| Compound | Space group | System | Method | Remark | Result |
|---|---|---|---|---|---|
| reaction Al(CH₃)₃* → Al(CH₃)₂* + CH₃* on Al-terminated γ-TiAl(110) | - | - | rev-vdW-DF2 | this method missed its lab check; the top lies below the separated reactants or products | activation barrier from the adsorbed reactant 0.03 eV; energy of the transition state relative to the gas-phase reactant -0.95 eV |
| interstitial-type H defect near the interface of a monoclinic ZrO₂(001) layer on non-crystalline SiO₂ | - | 4.7 Å into the monoclinic ZrO2 from interface 1, bonded to 1 O at charge +1, bonded to 3 Zr at charge -1, Fermi level at the VBM of monoclinic ZrO2, against H2 molecules | HISS | one site in one model; not checked against measurements | formation energy (charge +1) -3.33 eV; formation energy (charge -1) 5.95 eV |
| Ga₂O₃ in the amorphous state | - | Ga atom (neighbours O at 1.85, 1.86 and 1.90 Å; nearest metal Ga at 2.87 Å; 1.68 Å from the defect) with the most spin in its sphere at an O vacancy (charge +1; the missing O was bonded to 3 Ga; nearest metals Ga at 1.7 Å, Ga at 2.0 Å, Ga at 2.3 Å, Ga at 3.1 Å and Ga at 3.6 Å) | HSE06 on r²SCAN geometries | a learned potential made the glass; this form is never the stable one in HSE06 | net s spin on the atom (in its PAW sphere) 0.102 electrons; net p spin on the atom (in its PAW sphere) 0.101 electrons; net d spin on the atom (in its PAW sphere) 0.017 electrons |
| amorphous indium gallium zinc oxide with an atomic ratio of In:Ga:Zn = 4:2:3 | - | O atom (bonded to 2 In, 1 Ga and 1 Zn; 3.75 Å from the defect) at interstitial H (charge -1; as H on metal; nearest metals In at 1.8 Å, Zn at 1.8 Å, Ga at 2.8 Å, In at 2.9 Å and Zn at 3.0 Å) | LAK on r²SCAN geometries | such values missed their lab check; a learned potential made the glass; usually not the lowest form at this charge | quadrupole coupling C_Q of ¹⁷O 2.28 MHz |
| adsorbate-free Cu(111) | - | F atom (bonded to Mo; F-Mo 1.86 Å) of intact adsorbed MoF6, surface coverage 1.14 nm⁻² | PBEsol ΔSCF on r²SCAN+rVV10 geometries | its lab check passed, but had no case like this; a charge-transfer final state, so the main line may lie higher | core-level F 1s binding energy (from the Fermi level, calibrated to one measured line) 683.34 eV |
| bare Au(111) substrate | - | ordered monolayer of the phosphonic acid C8H19O3P (R-PO(OH)2 → RPO3* + H2, R = octyl), 3.92 molecules/nm², 2 per cell | r²SCAN+rVV10 on rev-vdW-DF2 geometries | not checked against measurements; without the herringbone reconstruction | reaction energy per molecule (from the uncoated surface and the gas, negative if favourable) 0.57 eV; work function of the uncoated surface 5.30 eV |
| α-quartz SiO₂ | - | Si interstitial, defect charge +3, electron spin 1/2, point symmetry ~C1 | PBEsol on HSE06 geometries | this charge is never the stable one | net spin on all the O atoms 0.37 electrons; net spin on all the Si atoms 0.62 electrons |
| amorphous In₂O₃ containing one interstitial O₂ molecule | - | at a site beside a void where it rests at charge 0 as a triplet O2 molecule, with O bonded to In at 2.62 Å, In at 2.64 Å, and O bonded to no metal | DD-PBE0 | a learned potential made the glass; not checked against measurements, and a related check on crystals missed; one site in one model | effective correlation energy U 0.45 eV |
| aqueous half-reaction [MoF(OH)4(H2O)]⁻ + H⁺ + e⁻ ⇌ [MoF(OH)3(H2O)2]⁻ | - | - | ωB97M-V/SMD//B3LYP-D4 with 12 explicit outer waters | the method's mean absolute error on like measurements is 0.19 V | standard reduction potential vs SHE 0.03 V |
| periodic stack of TiO₂ and GeO₂ (001) layers sharing one rutile lattice | - | 1 and 3 cation planes in turn, stress-free, space group Cmmm | HSE06 on r²SCAN+rVV10 geometries | not checked against measurements | calculated band gap 3.52 eV |
| Ba₂Pd₅Ge₄ | Cmce | after r2SCAN structural relaxation, unit cell with c < a < b | HSE06 hybrid DFT | - | product ρλ of resistivity and mean free path (constant mean free path, along a) 29.3 ×10⁻¹⁶ Ω m²; product ρλ of resistivity and mean free path (constant mean free path, along b) 43.7 ×10⁻¹⁶ Ω m²; product ρλ of resistivity and mean free path (constant mean free path, along c) 21.2 ×10⁻¹⁶ Ω m²; product ρλ of resistivity and mean free path (constant mean free path, from the conductivity's mean over directions) 28.8 ×10⁻¹⁶ Ω m² |
| gaseous Te(tBu)2 | - | - | PBE0-D3(BJ) | - | Te-C distance (centre to ligand) 2.193 Å; intrinsic atomic orbital charge on the central Te 0.17 e; Bader charge on the central Te 0.31 e |
| gas-phase dissociative ionization e⁻ + MoO2(NEt2) → MoO2 + NEt2⁺ (rearranged) + 2 e⁻ | - | - | B2GP-PLYP-D3(BJ)//ωB97X-D3(BJ) | not checked against measurements | thermochemical threshold energy at 0 K 9.10 eV |
| a free-standing (10-10) film of 6 cation layers cut from wurtzite (P63mc) ZnO | - | 2×1 cell, with 2 NH3 taken up on each face per 34 Å² cell | r²SCAN+rVV10 | not checked against measurements | surface stress along the cell's 6.46 Å edge (positive if tensile) 0.33 N/m; surface stress perpendicular to the cell's 6.46 Å edge (positive if tensile) 0.58 N/m; magnitude of the shear surface stress along the cell's 6.46 Å edge 0.12 N/m |
| interstitial F in amorphous Ga-Zn-O with an Ga/Zn atomic ratio of 1/5 | - | site where it relaxes to a fluoride ion in charge state -1, F coordinated to two Zn atoms at 1.93 and 1.99 Å, EF at the CBM, relative to ½F₂ | HSE06 (relaxed in HSE06) | a learned potential made the glass; not checked against measurements; one site in one model | formation energy (charge -1) -3.44 eV |
| gaseous BMe2(SiCl3) | - | - | PBE0-D3(BJ) | - | B-C distance (centre to ligand) 1.553 Å; B-Si distance (centre to ligand) 2.021 Å; intrinsic atomic orbital charge on the central B 0.11 e; Bader charge on the central B 0.92 e |
| amorphous TiO2 | - | reaction Ti-O + H2O → Ti-OH + H-O of one molecule with one Ti-O bond, at one 1.82 Å bond picked for a low product, with the attacked Ti bonded to 5 O, and the leaving O to 2 Ti at an angle of 146° to the bond | PBE0-D3(BJ) on r²SCAN+rVV10 geometries | a learned potential made the glass | calculated gap of the cell at Γ (before the molecule comes) 4.96 eV; calculated gap of the cell at Γ (with the molecule beside it, before it reacts) 4.89 eV |
| anatase cell of 8 TiO₂ units with 4 In and 4 Ta occupying Ti positions | - | lowest-energy configuration found, relaxed to zero stress, space group P2/c | r²SCAN+rVV10 | not checked against measurements | mean bond length of In 2.145 Å; effective coordination number of In 6; mean bond length of Ta 1.981 Å; effective coordination number of Ta 5.8 |
| amorphous indium gallium zinc oxide with an atomic ratio of In:Ga:Zn = 1:3:2 | - | O atom (of those within 4 Å) whose 1s level changes most at an O vacancy (charge 0) | LAK with a full core hole on r²SCAN geometries | such values missed their lab check; a learned potential made the glass | shift of the onset of the O K-edge absorption (relative to the same atom without the defect, highest of 16 sites) 0.36 eV; scatter (1σ) of the shift of the onset of the O K-edge absorption (over 16 sites) 0.35 eV; shift of the onset of the O K-edge absorption (relative to the same atom without the defect, mean over the 4 sites where it's bonded to 2 Ga and 1 Zn) 0.00 eV; shift of the onset of the O K-edge absorption (relative to the same atom without the defect, mean over the 3 sites where it's bonded to 1 Ga and 3 Zn) -0.07 eV; shift of the onset of the O K-edge absorption (relative to the same atom without the defect, mean over the 3 sites where it's bonded to 1 In and 2 Ga) -0.40 eV; shift of the onset of the O K-edge absorption (relative to the same atom without the defect, mean over the 3 sites where it's bonded to 1 In, 2 Ga and 1 Zn) -0.52 eV |
| the gas-phase dissociation GaH2(OEt) → GaH2 + OEt | - | - | B2GP-PLYP-D3(BJ)//ωB97X-D3(BJ) | not checked against measurements; a structure keeps a stray imaginary mode | bond dissociation energy at 0 K 4.09 eV |
| H abstraction from SiHOCH(CH₂N(CH₃)₂)(CH₃)* by the Si-terminated NiSi₂(111) surface to give SiOCH(CH₂N(CH₃)₂)(CH₃)* and H* | - | - | harmonic transition-state theory on rev-vdW-DF2 | this method missed its lab check on barriers | log10 of the forward rate constant in s⁻¹ (200 °C) 11.1; log10 of the forward rate constant in s⁻¹ (300 °C) 11.4; log10 of the forward rate constant in s⁻¹ (400 °C) 11.7; log10 of the backward rate constant in s⁻¹ (300 °C, per site at unit coverages) 10.3 |
| clean ruthenium (0001) surface | - | reaction HfCl4 → HfCl3* + Cl* at a full inhibitor layer of pivalic acid (bound by tBuCOOH → C5H9O2* + ½ H2; 3.8 per nm²), less one molecule per cell,, 1.57 nm² of surface per supercell | optB88-vdW//r²SCAN+rVV10 | not checked against measurements; the inhibitors move aside, over an unknown barrier; the top may be a constrained point on the way into the layer | transition-state energy (relative to the separated reactants) 0.05 eV; shift of the transition-state energy by the inhibitor (inhibited less uninhibited surface, each at its best site) 2.29 eV |
| otherwise clean germanium (001)-(2×1) surface | - | reaction BH* → B* + H* (decomposition of an adsorbed fragment; the group's H moves to a surface Ge atom that is two bonds from its site) bridging the two atoms of one dimer (Ge and Ge), slab model with a 2.56 nm² lateral cell | transition-state theory on rev-vdW-DF2//r²SCAN+rVV10 | r2SCAN+rVV10 missed its lab check on barriers | log10 of the rate constant of crossing the barrier in s⁻¹ (300 °C) -0.4; log10 of the rate constant of crossing the barrier in s⁻¹ (400 °C) 1.7; log10 of the rate constant of crossing the barrier in s⁻¹ (500 °C) 3.2 |
| Gd–Ce co-doped polar o-phase Hf₀.₅Zr₀.₅O₂ (Pca2_1) with Gd on 12.5% and Ce on 6.25% of cation sites, compensated by vacancies on 3.12% of O sites | - | stress-free, single Hf₁₃Zr₁₃Gd₄Ce₂O₆₂ special quasirandom structure, collective polarization reversal through the nonpolar tetragonal intermediate | HSE06 on r²SCAN+rVV10 geometries | not checked against measurements; the polar phase is strongly distorted; a more distorted form of the stress-free polar phase is lower; the reversed state isn't stable | barrier to reach the tetragonal phase 8.7 meV per formula unit |